r²SCAN run on blue gold (In2Au), (311) facet, t_film = 9.9 Å finished: specific surface energy = 0.80 J m-2
HSEsol run on Ni2As (Fm-3m), (111) surface, 6.2 Å film finished: computed band-gap energy = 0.00 eV
DFT-LDA run on Ga9NAs8 (P31m), neutral Ga vacancy (site 2 of 4), 36-atom cell, from the pure elements (remark: doubtful: it includes the strain energy of another functional's geometry) finished: defect formation enthalpy ΔH_f = 2.77 eV
HSE run on Ti4Mg4SrBaO14 (Cm) finished: computed band-gap energy = 2.54 eV
GGA-PBEsol run on GaAl3Se2S2Te2 (P1) (remark: doubtful: two programs disagree under PBEsol) finished: V/N = 26.4 A^3/atom
r²SCAN run on Cu7Ag3 (110) surface (Pmmm), t_film = 8.1 Å (remark: doubtful: the cells may differ in a second way, such as a distortion that only some of them made, so their differences needn't come from the stated change) finished: electron work function = 4.59 eV
PET-OMat-S (machine-learned potential) run on Mo4WNb (Cmm2) finished: heat of formation = -0.03 eV per atom
r²SCAN run on In3HfSc2 (P4/mmm) finished: heat of formation = -0.44 eV per atom
MS0 run on PtY3Mg3Si2 (P31m), zinc substitutional on silicon (Zn_Si), 1 in every 12 substituted finished: DOS near E_F (about ±0.4 eV) = 0.404 states/eV per atom
rev-vdW-DF2 run on MgCs2Cl4 (100) surface (I4/mmm), t_film = 10.1 Å finished: E_vac − E_CBM = 1.87 eV
PET-MAD-S 1.6+D3(BJ) (machine-learned potential) run on CdLiI3 (C2/m), sheet, 1L finished: cleavage energy = 0.21 J m-2
WC run on Li2SiSe2S (Cmc21) finished: V/N = 21.7 A^3/atom
r²SCAN run on SnHgCu2Te4 (I-42m), silicon substitutional on tellurium (Si_Te), 1 in every 16 substituted finished: average distance from the dopant site to its 4 nearest neighbors = 2.431 Å, relative change in volume per atom = -2.007 %
r2SCAN+rVV10 run on Sn2CdPbSe4 (Pmmm) finished: computed HOMO-LUMO gap = 0.000 eV
r2SCAN+D3(BJ) run on Bi4STeSe4 (Cm) finished: V/N = 29.6 A^3/atom
GGA-PBEsol run on Sn2Ir2Zn (0001) surface (P-3m1), t_film = 11.0 Å finished: DOS near E_F (about ±0.2 eV) = 0.408 states/eV per atom
WC run on ZnMnAsO (P4/nmm) finished: largest on-site spin moment = 3.895 μ_B
r²SCAN run on SnSc2MgO6 (R3), silver substitutional on magnesium (Ag_Mg), 1 in every 4 substituted finished: cell parameter a = 5.325 Å, c = 14.31 Å, average distance from the dopant site to its 6 nearest neighbors = 2.279 Å, relative change in volume per atom = 1.940 %
GGA-PBEsol run on AgAuTiMg (F-43m), lithium substitutional on silver (Li_Ag), 1 in every 8 substituted finished: substitutional energy = 0.09 eV
r²SCAN run on AuNb (Cmme) finished: DOS near E_F (about ±0.2 eV) = 0.633 states/eV per atom, avg. Fermi velocity v_F = 5.253 10⁵ m/s
r²SCAN run on K2Sn3Te5 (C2/m), (010) surface, 9.0 Å film finished: specific surface energy = 0.25 J m-2
r²SCAN run on ZrYN2 (P4/mmm), titanium substitutional on yttrium (Ti_Y), 1 in every 8 substituted finished: cell parameter a = 3.318 Å, c = 4.681 Å, average distance from the dopant site to its 6 nearest neighbors = 2.248 Å, relative change in volume per atom = -2.324 %
MVS run on FeRuTiGe (F-43m), silicon substitutional on germanium (Si_Ge), 1 in every 8 substituted finished: computed HOMO-LUMO gap = 0.044 eV
GGA-PBEsol run on Pb3Zr5O (P63/mcm), chlorine substitutional on oxygen (Cl_O), 1 in every 4 substituted finished: substitutional energy = 2.78 eV